Computed values

Compound & System & Theory & Hirshfeld spin population on the N atom not bonded to H & Spin population (Hirshfeld) of the NH moiety \\
\hline
gaseous pyrazole⁺ & doublet, cation of: pyrazole & ωB97X-D3(BJ) & 0.25 & 0.09 \\